Computed values

| Crystal | Symmetry | Case | Functional | Remark | Result | expt. |
|---|---|---|---|---|---|---|
| TlNa$_2$AgO$_2$ (thallium sodium silver oxide) | I4/mmm, no. 139 | - | MACE-MPA-0 (machine-learned potential) | - | formation energy from the elements -0.88 eV atom⁻¹ | - |
| CsMg2Cd2As3 | P-4m2 | - | WC | - | computed E$_g$ 0.70 eV | - |
| K2CN2 | C2/m | - | HLE17 | - | computed smallest valence-to-conduction band gap at the same k-point 4.559 eV | - |
| PtCuO$_2$ (platinum copper oxide) | R$\bar{3}$m, no. 166 | - | RPA@r2SCAN | - | formation energy from the elements -0.46 eV atom⁻¹ | - |
| CuH$_2$OCl | Pmma, no. 51 | - | DD-PBE0 | - | computed E$_g$ 3.34 eV | - |
| tetragonal Cu2ZnTiS4 (copper zinc titanium sulfide) | I-4 | - | optB88-vdW | - | atomic volume 19.4 Å3/atom | - |
| InMn$_2$Rh$_3$ intermetallic | P4/mmm, no. 123 | ε_[001] = -1.6%, uniaxial | EV93 | - | D(E) averaged from about 0.2 eV below to about 0.2 eV above E$_F$ 0.646 states/eV per atom; spin polarization near the Fermi level 70.12 %; highest spin moment of any atom 3.539 μB | - |
| Ba2ZnF6 | I4/mmm | -3% biaxial strain in the (110) plane | PET-OMAD-S+D3(BJ) (machine-learned potential) | - | atomic volume 14.2 Å3/atom | - |
| Co$_2$Cu$_2$Ni intermetallic | P$\bar{1}$, no. 2 | P$\bar{1}$ configuration, 50% heteroatomic pairs | HSE06 | - | computed E$_g$ 0.00 eV | - |
| Cr3Pt7 | C2/m | - | HSE06 | - | computed E$_g$ 0.00 eV | - |
| InGa$_4$N$_3$Sb$_2$ | Imm2, no. 44 | - | LDA | doubtful: it includes the strain energy of another functional's geometry | formation energy from the elements -0.24 eV atom⁻¹ | - |
| germanium diselenide (GeSe$_2$) | P4$_1$2$_1$2, no. 92 | sheared by +4.5% between the [100] and [001] axes | PBEsol | - | computed smallest valence-to-conduction band gap at the same k-point 1.315 eV | unstrained GeSe2 (P21/c): band gap 2.5 eV (crystalline) |
| MgYCu$_2$ intermetallic | P6$_3$/mmc, no. 194 | at 20 gigapascals | WC | - | D(E) averaged from about 0.2 eV below to about 0.2 eV above E$_F$ 0.691 states/eV per atom | - |
| B2 CoGa | Pm$\bar{3}$m, no. 221 | at 10 gigapascals | HSE06 | - | computed E$_g$ 0.00 eV | - |
| PbNiC$_2$O$_6$ | R$\bar{3}$m, no. 166 | - | HSE06 | doubtful: two programs disagree under PBEsol | computed E$_g$ 4.39 eV | - |
| ordered Al$_{0.25}$In$_{0.75}$N | Amm2, no. 38 | - | r2SCAN | - | atomic volume 14.8 Å3/atom | - |
| In$_2$GaPBi$_2$ | I$\bar{4}$m2, no. 119 | - | HSE06 | - | computed E$_g$ 0.00 eV | - |
| B11 TiAu | P4/nmm | - | PBEsol | - | D(E) averaged from about 0.2 eV below to about 0.2 eV above E$_F$ 0.511 states/eV per atom; Fermi-surface average of v$_F$ 4.021 10⁵ m/s | - |
| CaNi$_2$Pd$_2$Ga$_6$ intermetallic | Amm2, no. 38 | - | r2SCAN | - | formation energy from the elements -0.51 eV atom⁻¹ | - |
| Cu$_2$ZnGeTe$_4$ | I$\bar{4}$, no. 82 | - | HSE06 | - | computed smallest valence-to-conduction band gap at the same k-point 0.737 eV | - |
| Pb$_2$FeBiO$_6$ (lead iron bismuth oxide) | Fm$\bar{3}$m, no. 225 | at the lattice parameters of Ba$_2$FeBiO$_6$ | MS-B86bl | - | net magnetization 0.30 Bohr magnetons per atom | - |
| barium vanadium sulfide (BaVS$_3$) | Pm$\bar{3}$m, no. 221 | - | PBEsol | - | formation energy from the elements -1.36 eV atom⁻¹ | - |
| SrSc$_2$HfO$_6$ (strontium scandium hafnium oxide) | P$\bar{6}$m2, no. 187 | - | PET-OMat-S (machine-learned potential) | without LO-TO splitting | highest Γ-point phonon frequency 674 cm^-1 | - |
| D019 Ti$_3$In | P6$_3$/mmc, no. 194 | ε_[1$\bar{1}$00] = -1%, uniaxial | PBEsol | - | atomic volume 17.3 Å3/atom | - |